| Crystal | Space group | Case | Functional | Remark | Result |
|---|---|---|---|---|---|
| ilmenite-type zinc metagermanate | - | - | DFT (PBEsol) | without LO-TO splitting | ω_max(Γ) 676 cm⁻¹ |
| CuTa₂ | No. 11 | - | HISS | - | computed E_g 0.00 eV |
| ZrPd2O6 | P-31m | -1% uniaxial strain along [1-100] | DFT (PBEsol) | - | volume 11.2 A^3/atom |
| Sn3Si5GeC3 | Cm | +1.5% biaxial strain in the (001) plane | PET-OMAD-S (machine-learned potential) | - | total energy per atom referenced to zero strain 5.534 meV per atom; half-trace of the in-plane stress tensor (compression negative) 3.200 GPa |
| AlGa₃BN₅ | No. 160 | - | HISS+SOC | - | computed minimum direct energy gap 4.840 eV; harmonic average of the effective mass of holes over crystal directions 0.598 m_e |
| BaSrZrS4 | P21/m | - | DFT (PBEsol) | - | formation energy per atom -1.87 eV per atom |
| PtCuRh₄Sc₂B₂ | No. 139 | - | DFT (r2SCAN) | - | electronic density of states near the Fermi level (within about 0.4 eV) 0.366 states/eV per atom; max. Γ phonon freq. (computed cell) 694.0 cm⁻¹ |
| Ga₂CuAgS₂Te₂ | No. 5 | - | DFT (PBEsol) | - | bulk modulus B 62 GPa |
| K₂SCl₄IBr | No. 79 | - | DFT (r2SCAN) | - | mean electronic dielectric constant ε_∞ 4.004; directionally averaged long-wavelength refractive index 2.001 |
| Mg4Sb5As3 | P1 | - | WC | - | harmonic average of the effective mass of holes over crystal directions 0.678 m_e; enthalpy of mixing ΔH_mix from the Pna21 end members MgSb₂ and MgAs₂ 5.176 meV per atom |
| RhFr₂F₅ | No. 123 | biaxially strained by -3% in the (001) plane | r²SCAN-L | - | magnetic moment 0.00 Bohr magnetons per atom |
| chalcopyrite zinc silicon nitride | - | at a pressure of 10 GPa | SevenNet-0 (machine-learned potential) | - | volume 10.1 A^3/atom |